DFT results

| Crystal | Space group | Theory | Average volume per atom [Å³ per atom] |
|---|---|---|---|
| calcium copper arsenide CaCuAs | P6_3/mmc | vdW-DF2 | 21.8 |